A C atom (bonded to O and 2 C; one of 2 alike) of intact adsorbed hexafluoroacetylacetone (enol) on amorphous Al2O3 with 7.2 F per nm² (coverage 0.90 per nm²) was studied in r²SCAN ΔSCF on r²SCAN+rVV10 geometries (remark: not checked against measurements; one small patch, and a learned potential made the glass; the surface is metastable, as it has a lower form), where its initial-state part of the C 1s shift (relative to C bonded to O and 2 C in gaseous Hhfac, a mean over 2 such atoms) equals 1.27 eV.